Simulation summary

K₃Na₃VCl₈ (R3̄m)
functional: r²SCAN+U+rVV10
VBM offset between the two spin channels: 2.42 eV
energy of the other spin channel's band edge above the conduction band minimum: 0.26 eV

YbZnSn (P6₃mc)
functional: r²SCAN
DOS(E_F): 0.30 per eV per atom

Na₂Mg₂RuH₈ (Pbam)
functional: r²SCAN shifted to the HSE06 gap
long-wavelength refractive index: 1.89
ε_∞: 3.55
589 nm refractive index: 1.93
birefringence Δn at long wavelengths: 0.106
birefringence at a wavelength of 589 nm: 0.118
Abbe number V_d: 28

ZrReSi (P6̄2m)
functional: r²SCAN
plasma energy ħω_p: 2.25 eV
root-mean-square Fermi velocity: 3.70 ×10⁵ m/s
resistivity–mean free path product (ρλ): 37.8 ×10⁻¹⁶ Ω m²
smallest intraband plasma frequency: 1.74 eV
maximum plasma frequency: 3.01 eV
ρ_0λ along the best axis: 21.0 ×10⁻¹⁶ Ω m²

C₂H₁₀As₂N₂O₄ (C2/c)
functional: r²SCAN+rVV10
energy offset between the first and second valence bands: 0.03 eV

C₁₈H₂₆N₂O₁₀P₂ (P1̄)
functional: r²SCAN+rVV10
mean atomic volume: 8.8 Å^3/atom

CaMgPt2Ge2 (P-3m1)
functional: r²SCAN
mean atomic volume: 18.8 Å^3/atom

SrRuN3 (P2/m)
functional: r²SCAN
bulk modulus: 82 GPa